Computed values

Crystal & Space group & measured & Theory & Remark & Magnetic moment [μB per atom] \\
\hline
Rb3NbSe4 & Pnma, orthorhombic & - & r²SCAN+rVV10 & - & 0.00 \\
CaNb2O4 & Pbcn, orthorhombic & - & hybrid DFT (HSE06) & - & 0.00 \\
Hf3B4 & Immm, orthorhombic & - & r²SCAN+rVV10 & - & 0.00 \\
MgAl2Se2S2 & R-3m, rhombohedral & - & r²SCAN+rVV10 & - & 0.00 \\
HoCoGa3Ge & I4mm & - & DFT (PBEsol) & 4f moments left out & 0.00 \\
InSiS3 & R-3, rhombohedral & - & r²SCAN+rVV10 & - & 0.00 \\
SmCo2Si2 & I4/mmm & - & DFT (PBEsol) & 4f moments left out & 0.00 \\
CoSn3Ge8Te12 & P1, triclinic & - & r²SCAN+rVV10 & - & 0.00 \\
Sc3MgCd4 & I4/mmm, tetragonal & - & DFT (r2SCAN) & - & 0.00 \\
DyPdGa2 & Cmcm, orthorhombic & - & DFT (r2SCAN) & 4f moments left out & 0.00 \\
MnPd3Cu4 & Pmm2 & - & DFT (r2SCAN) & the magnetic order is undecided & 0.56 \\
KBaBiO4 & P4/nmm, tetragonal & - & r²SCAN+rVV10 & - & 0.00 \\
Co6AlSi & P4/mmm & - & DFT (r2SCAN) & - & 1.13 \\
Al15Si8BiSe8 & C2 & - & r²SCANh & - & 0.00 \\
γ-nickel & - & saturation moment per atom = 0.6 μB (bulk value) & DFT (r2SCAN) & - & 0.74 \\
YCo8O4(PO4)3F4 & P1, triclinic & - & r²SCAN+U & - & 0.00 \\
YGaN2 & Pna21, orthorhombic & - & DFT (r2SCAN) & - & 0.00 \\
HfTi2Ge & Cmcm, orthorhombic & - & r²SCAN+rVV10 & - & 0.00 \\
nickel germanate & Fd-3m, cubic & - & r²SCANh & - & 0.00 \\
BaLuCuS3 & Cmcm, orthorhombic & - & DFT (r2SCAN) & - & 0.00 \\
YCuSb2 & P4/nmm & - & r²SCAN+rVV10 & - & 0.00 \\
chalcopyrite copper aluminum diselenide & - & - & DFT (r2SCAN) & - & 0.00 \\
Fe2Ir3 & R-3m, rhombohedral & - & DFT (r2SCAN) & - & 0.00 \\
Mg2SnGe(SO4)6 & R3 & - & r²SCANh & - & 0.00 \\